1. Mo2GeSi3 (Amm2): r²SCAN calculated density 7.008 g/cm^3, average distance from each atom to its closest neighbor 2.598 Å, unit-cell parameter a 4.571 Å, lattice constant b 4.572 Å, unit-cell edge length c 7.910 Å, mean bond length between the Mo site and its 10 nearest neighbours 2.634 Å
2. Y2SiSe (R-3m): r²SCAN calculated density 4.747 g/cm^3, average distance from each atom to its closest neighbor 2.892 Å, unit-cell parameter a 4.111 Å, unit-cell edge length c 20.43 Å, mean bond length between the Y site and its 6 nearest neighbours 2.922 Å
3. ScPt2Zn2Ga2 (R-3m): r²SCAN calculated density 10.32 g/cm^3, average distance from each atom to its closest neighbor 2.572 Å, unit-cell parameter a 4.353 Å, unit-cell edge length c 20.75 Å, mean bond length between the Sc site and its 14 nearest neighbours 2.895 Å
4. KLi5Bi2 (P3m1): HSE calculated density 3.917 g/cm^3, average distance from each atom to its closest neighbor 2.838 Å, unit-cell parameter a 4.825 Å, unit-cell edge length c 10.34 Å, mean bond length between the K site and its 11 nearest neighbours 3.724 Å
5. WNi2 (Immm): r²SCAN calculated density 13.77 g/cm^3, average distance from each atom to its closest neighbor 2.531 Å, unit-cell parameter a 2.632 Å, lattice constant b 3.606 Å, unit-cell edge length c 7.653 Å, mean bond length between the W site and its 12 nearest neighbours 2.581 Å
6. In2Ga5Sb4As3 (Cm): r²SCAN calculated density 5.508 g/cm^3, average distance from each atom to its closest neighbor 2.560 Å, unit-cell parameter a 18.66 Å, lattice constant b 4.285 Å, unit-cell edge length c 10.50 Å, lattice angle β of the conventional cell 112.1 degrees
7. Ni3Ag (C2/m): r²SCAN calculated density 9.571 g/cm^3, average distance from each atom to its closest neighbor 2.474 Å, average distance between Ag and its 12 nearest neighbours 2.669 Å
8. Y6AlCr2N3 (C2/m): r²SCAN (remark: not the ground state) calculated density 4.852 g/cm^3, average distance from each atom to its closest neighbor 2.611 Å, unit-cell parameter a 6.007 Å, lattice constant b 10.39 Å, unit-cell edge length c 7.999 Å, lattice angle β of the conventional cell 104.4 degrees
9. CaAu2F8 (C2/m): r²SCAN+rVV10 calculated density 5.837 g/cm^3, average distance from each atom to its closest neighbor 1.957 Å, unit-cell parameter a 9.596 Å, lattice constant b 6.643 Å, unit-cell edge length c 5.335 Å, lattice angle β of the conventional cell 101.4 degrees